Calculated properties

compound; space group; functional; result
AlB₂N₂P; P3m1, no. 156; DFT-r2SCAN; formation enthalpy -0.7 eV/atom
Eu₃Bi₂; R-3c, no. 167; PBEsol+SOC; net magnetic moment μ 4.2 Bohr magnetons per atom